DFT results

With SevenNet-0+D3(BJ) (machine-learned potential), we obtain for a sheet of Mo2S2SeTe (Pm) (1 layer) an energy of cleavage of 0.55 J/m2.